We ran TM on a neutral Y-on-Pd antisite in YPdAs2 (C2/m) (32-atom cell, from the pure elements) (remark: doubtful: it includes the strain energy of another functional's geometry) and found that its defect formation energy is -1.12 eV. We ran SOGGA on Pt<sub>3</sub>NiNb<sub>4</sub>Si<sub>8</sub> (I-42m) and found that its density of states within about 0.4 eV of the Fermi level is 0.476 states/eV per atom and its energy of mixing from NbNiSi2 and NbPtSi2 in the P4/nmm structure is -4.808 meV/atom.